Computed values

tetragonal Co2NiAl (100) (No. 119), 9.1 Å thick film
functional: mBEEF
remark: doubtful: it includes the strain energy of another functional's geometry
surface energy: 2.13 J/m²

InCrO3 (Pnma), (100) surface, 8.0 Å film
functional: HISS
remark: not the ground state
electron affinity: 4.05 eV

NiCu2Al2, (0001)-oriented slab, ~10 Å thick, indexed on the ordered crystal's axes, outermost Al replaced by In
functional: HSE12s
calculated band gap: 0.00 eV

monoclinic zirconium trialuminide (No. 12), Sc(Zr), sublattice concentration 1/8
functional: PBEsol
substitution energy: 0.20 eV

rhombohedral NiCu8Ga6 (No. 148)
functional: HSE06
remark: doubtful: it includes the strain energy of another functional's geometry
energy of formation: -0.10 eV per atom

hexagonal V2WB6 (No. 191)
functional: MACE-MPA-0 (machine-learned potential)
remark: without LO-TO splitting
top optical phonon: 992 cm⁻¹

cubic Mg4Bi3 (No. 220), Bi(Mg) (q = 0), 28-atom host supercell
functional: optB86b-vdW
density of states within about 0.4 eV of the Fermi level: 0.466 states/eV per atom

tetragonal MgPd8 (110) (No. 139), 11.7 Å thick film
functional: HSE06
remark: doubtful: it includes the strain energy of another functional's geometry
surface energy: 1.42 J/m²

monoclinic Lu4SiCCl4 (No. 10)
functional: PBEsol+D3
energy of mixing from Lu2CCl2 and Lu2SiCl2 in the R-3m structure: 48.54 meV/atom

tetragonal Sc2AgAl2 (No. 127), Cd(Ag), sublattice concentration 1/6
functional: r2SCAN
substitution energy: -0.06 eV

orthorhombic Ba2GaSe (No. 63)
functional: SG4
remark: doubtful: it includes the strain energy of another functional's geometry
energy of formation: -1.15 eV per atom

Cu2ZnSnSe4 (I-42m), W substituting for Sn, 1 in 4
functional: PBEsol
remark: doubtful: the moment doesn't fit the electron count, so bands are partly filled on this k-mesh
calculated gap between filled and empty levels: 0.000 eV

orthorhombic LaInO3 (Pnma)
functional: HSE06
calculated widest gap near the Fermi level: 4.326 eV
calculated gap between filled and empty levels: 4.326 eV

tetragonal V4Cr3Ga (No. 123)
functional: HSE06
density of states within about 0.4 eV of the Fermi level: 0.555 states/eV per atom

tetragonal CoNbGe2 (100) (No. 129), 3.7 Å thick film
functional: PET-OMat-S (machine-learned potential)
surface energy: 1.45 J/m²

monoclinic InSbS3 (No. 12), freestanding sheet, thickness 1 layer
functional: SevenNet-l3i5+D3(BJ) (machine-learned potential)
energy of formation: -0.42 eV per atom

tetragonal Ba3Ir4Ge4 (No. 121), Co(Ir), sublattice concentration 1/12
functional: PET-OMat-S (machine-learned potential)
substitution energy: 0.70 eV

monoclinic Hg2Zn2S3Se (No. 6), V(S) (q = 0) (site 2 of 3), pure-element reservoirs, 32-atom supercell
functional: r2SCAN
defect formation energy: 2.17 eV

cubic Fe2AlGe (No. 221), He(i) (q = 0), 32-atom host supercell
functional: N12
density of states within about 0.4 eV of the Fermi level: 0.797 states/eV per atom

purple gold (AuAl2), Na(Al), 12.5% Na doping
functional: HSE06
density of states within about 0.4 eV of the Fermi level: 0.294 states/eV per atom

monoclinic Hf5Ti2C7 (No. 12), V(Hf) (q = 0) (site 1 of 3), 42-atom host supercell
functional: r2SCAN
density of states within about 0.4 eV of the Fermi level: 0.248 states/eV per atom

monoclinic Mg6STe5 (No. 12)
functional: HSE06
bulk modulus: 54 GPa

tetragonal Sc5Se4S (100) (No. 87), 8.5 Å thick film
functional: r2SCAN+SOC
work function: 2.85 eV

Y2RuNi (Fm-3m), neutral Y vacancy, 32-atom cell, from the pure elements
functional: PBEsol
defect formation energy: 3.92 eV

hexagonal Ta2NbMoSe8 (No. 187)
functional: r2SCAN+rVV10
lattice constant a: 3.418 Å
lattice constant c: 26.03 Å

tetragonal Ta3B2 (No. 127)
functional: HLE17
density of states within about 0.4 eV of the Fermi level: 0.301 states/eV per atom

Ba2SiGe3 (Imm2)
functional: PBEsol
remark: doubtful: the cell and its end members may not have kept one structure
energy of mixing from BaSi2 and BaGe2 in the P6/mmm structure: 11.12 meV/atom

ZnPb3Se4 (Pm-3m)
functional: MACE-MPA-0 (machine-learned potential)
remark: doubtful: the cell and its end members may not have kept one structure
energy of mixing from PbSe and ZnSe in the Fm-3m structure: 112.6 meV/atom

Ba3In2Bi4 (C2/m), (010) surface, 7.4 Å film
functional: HSE06
calculated band gap: 0.46 eV

orthorhombic TiCo6Al5 (010) (No. 65), 6.0 Å thick film
functional: r2SCAN
density of states within about 0.2 eV of the Fermi level: 0.807 states/eV per atom

orthorhombic CoNi5Si6 (No. 25), Si(Ni) (q = 0) (site 2 of 5), pure-element reservoirs, 48-atom supercell
functional: PBEsol
defect formation energy: 3.08 eV

tetragonal Pd9CuBi2 (No. 123), Co(Pd) (site 4 of 4), sublattice concentration 1/18
functional: r2SCAN
density of states within about 0.4 eV of the Fermi level: 0.492 states/eV per atom
spin polarisation near the Fermi level: -14.18 %
net spin moment of the cell: 2.902 μB
largest spin moment on one atom: 2.263 μB